Calculated properties

## Fe8Co5Ni3 [P4mm]
r2SCAN+rVV10 results
remark: doubtful: it includes the strain energy of another functional's geometry
energy of formation: -0.13 eV per atom

## PtAu₃ [P6̄m2]
PET-MAD-S 1.6 (machine-learned potential) results
energy of formation: 0.04 eV per atom

## AgBr₃ [R3̄m]
HSE06 hybrid DFT results
energy of formation: -0.29 eV per atom

## Sc2CoAs [Amm2]
r2SCAN+rVV10 results
remark: doubtful: it includes the strain energy of another functional's geometry
energy of formation: -0.85 eV per atom

## WCrFeAl [F-43m]
GGA-PBEsol results
energy of formation: -0.10 eV per atom

## Zr3GaO [Cmcm]
SevenNet-0 (machine-learned potential) results
energy of formation: -1.26 eV per atom

## CrRu₃ [Pmmn]
MACE-MPA-0 (machine-learned potential) results
energy of formation: 0.01 eV per atom

## MnTiVS4 [Cm]
GGA-PBEsol results
energy of formation: -1.10 eV per atom

## Ca₂Ag₄Sn₃Ge [Amm2]
GGA-PBEsol results
energy of formation: -0.33 eV per atom

## HfTiMnRh [P4mm]
PET-OMat-S (machine-learned potential) results
energy of formation: -0.59 eV per atom

## Ni₇PtAl₄ [Pm]
GGA-PBEsol results
energy of formation: -0.58 eV per atom

## Sc₈P₂As₂Bi₃Sb [C2/m]
GGA-PBEsol results
energy of formation: -1.08 eV per atom